DFT results

GaAlTeS2 (space group Cmc21) by MACE-MPA-0+D3(BJ) (machine-learned potential) (remark: doubtful: the cell and its end members may not have kept one structure) → mixing enthalpy with respect to Cmc21 GaAlS3 and Cmc21 GaAlTe3 56.19 meV atom⁻¹